First-principles data

compound, space group, theory, remark, result
Ti3Pd4As4, Pm, r2SCAN, "metallic, and in good metals electrons carry most of the heat", "Pugh's ductility index (B/G) 2.65; longitudinal wave velocity 5.13 km s⁻¹; shear sound velocity 2.57 km s⁻¹; Debye velocity 2.89 km s⁻¹; Debye temperature 336 K; κL,min 0.88 W/(m·K)"
ZnMnSiO5, P-1, r²SCAN+U, -, electron effective mass at 2° from the c axis 2.8 m₀; me* at 15° from a 13 m₀; electron effective mass at 2° from the normal to the ac plane 21 m₀
HfZr2Ni2Pd2P4, Pm, r2SCAN, -, σ_abs/V for a small spherical nanoparticle in water at λ = 400–700 nm 13 μm²/μm³; σ_abs/V for a small spherical nanoparticle in water at λ = 700–1350 nm 3.8 μm²/μm³
cubic Laves phase SrPd2, Fd-3m, r2SCAN, -, imaginary part of the interband dielectric function at 0.5 eV 26; imaginary part of the interband dielectric function at 0.75 eV 25; imaginary part of the interband dielectric function at 1 eV 28; imaginary part of the interband dielectric function at 1.25 eV 29; imaginary part of the interband dielectric function at 1.5 eV 30; imaginary part of the interband dielectric function at 2 eV 23
NiRh2Ir, P4mm, r2SCAN, -, perceptual lightness L* 91; color coordinate a* 0.00; yellowness (b*) 3; chroma in the CIE L*a*b* colour space 3
Cs3SrMg2Cl9, P-3m1, r²SCAN+rVV10, -, cell volume per atom 28.4 Å3/atom
Y2Co2B2CN, P4mm, r2SCAN, -, zz component of the N electric-field-gradient tensor in its principal axis system -0.16 ×10²¹ V/m²; nitrogen electric field gradient (EFG) asymmetry parameter 0.00; N quadrupolar coupling magnitude 0.078 MHz; highest-frequency N NQR line 0.059 MHz
CaBi2S4, R-3m, r²SCAN+rVV10, -, C11 97.9 GPa; C12 28.0 GPa; C13 21.1 GPa; C33 42.6 GPa; C44 19.8 GPa; C14 9.0 GPa
TiRh4Zn2Ga, P4/mmm, r2SCAN, -, bulk modulus 211 GPa
thortveitite-type Ca2As2O7, C2/m, r2SCAN, -, electron DOS mass mde 0.53 m₀; effective density of states in the conduction band at 300 K 9.7e+18 cm⁻³; energy separation to the next conduction band 2.65 eV; hole effective mass 3.4 m₀; mh* (DOS) 5.3 m₀; effective density of states for holes at T = 300 K 3.1e+20 cm⁻³
Ti5Pd3, P4/mmm, r2SCAN, "metallic, and in good metals electrons carry most of the heat", "Pugh's ductility index (B/G) 2.71; longitudinal wave velocity 5.57 km s⁻¹; shear sound velocity 2.77 km s⁻¹; Debye velocity 3.11 km s⁻¹; Debye temperature 368 K; κL,min 0.98 W/(m·K)"
Ca2NiPt3Al4, P-4m2, r2SCAN, -, average net Bader charge per Ca atom 1.44 e; average net Bader charge per Ni atom -1.07 e; average net Bader charge per Pt atom -3.01 e; average net Bader charge per Al atom 1.80 e